First-principles data

CaN2 in I4/mmm, neutral N vacancy, 24-atom cell; PBE+D4; N(E) within ~0.4 eV of EF: 0.470 states/eV per atom
WTi3C4 in R-3m; DFT (PBEsol); N(E) within ~0.4 eV of EF: 0.279 states/eV per atom
Hf3Zr2N5 in C2/m; DFT (PBE); N(E) within ~0.4 eV of EF: 0.324 states/eV per atom
TiMoCN in P3m1; DFT (r2SCAN); N(E) within ~0.4 eV of EF: 0.473 states/eV per atom
ordered NbAs0.5P0.5 in Imm2, +2% (001) epitaxial strain, {001} in tetragonal indexing; DFT (PBEsol); N(E) within ~0.4 eV of EF: 0.290 states/eV per atom
HfZrTiN3 in P3m1, Bi substituting for Hf, 1 in 4; DFT (PBE); N(E) within ~0.4 eV of EF: 0.337 states/eV per atom
RuCoNi in P3m1, Au substituting for Ru, 25% Au; r2SCAN+rVV10; N(E) within ~0.4 eV of EF: 1.061 states/eV per atom; DOS spin polarization near EF: -45.18 %; net spin magnetization integrated over the cell: 12.13 μB; largest local magnetic moment (spin contribution): 2.045 μB
BaAl4 in I4/mmm; r2SCAN+rVV10; N(E) within ~0.4 eV of EF: 0.255 states/eV per atom
NbWTi2O8 in Immm; DFT (PBEsol) (remark: doubtful: the average over energy may be far from the value at the Fermi level itself, and can even change the other way); N(E) within ~0.4 eV of EF: 0.496 states/eV per atom
dinickel boride in I4/mcm, Cu_Ni, site fraction 1/16; vdW-DF2; N(E) within ~0.4 eV of EF: 0.559 states/eV per atom
Mo2CuAl5 in P4/mmm; DFT (PBE); N(E) within ~0.4 eV of EF: 0.194 states/eV per atom
ordered W0.5Mo0.5N in P6_3/mmc, neutral B_i, 32 atoms per supercell; DFT (PBEsol); N(E) within ~0.4 eV of EF: 0.360 states/eV per atom